Simulation summary

ordered GaP0.5Sb0.5 (R3m, rhombohedral), -3% (0001) biaxial strain
functional: revTPSS
calculated band gap: 0.00 eV